With r2SCAN+SOC, we obtain for a (10-10)-oriented surface of Au2In3PtY3 (P-62m, No. 189) (13.3 Å thick layer) (remark: doubtful: it includes the strain energy of another functional's geometry) a surface energy of 1.4 J/m2. With SevenNet-0+D3(BJ) (machine-learned potential), we obtain for Ag6O8SSi (I41/amd, No. 141) a formation energy of -1.0 eV/atom. Calculations on beryllium incorporated on the zinc sublattice in chalcopyrite zinc tin arsenide (on 1 of 8 sublattice sites) with HSE12s yield a theoretical widest gap near the Fermi level of 0.924 eV and a theoretical gap between filled and empty levels of 0.924 eV. In experiments on undoped ZnSnAs2 (I-42d), the band gap is 0.7 eV. Calculations on the (010) surface of ZrMo2B4 (Immm) (8.2 Å film) with r2SCAN+D3(BJ)-ATM yield a surface energy of 3.8 J/m2. Calculations on HfTe6VZr (R3, No. 146) with HSE06+D3(BJ) yield a largest spin moment on one atom of 1.887 μB. With BEEF-vdW, we obtain for a (010)-oriented surface of Co5IrSc6 (Cmmm, No. 65) (13.1 Å thick layer) (remark: doubtful) a spin polarisation near the Fermi level of -19.52 %. With TM, we obtain for a neutral aluminum-on-zinc antisite in AlBa4Zn (P4/mmm, No. 123) (24-atom supercell, referenced to the pure elements) (remark: doubtful: it includes the strain energy of another functional's geometry) a formation energy of -0.1 eV. Calculations on antimony incorporated on the bismuth sublattice in Bi2O12S3 (C2/c, No. 15) (on 1 of 4 sublattice sites) with SevenNet-l3i5+D3(BJ) (machine-learned potential) yield a substitution energy of 0.7 eV.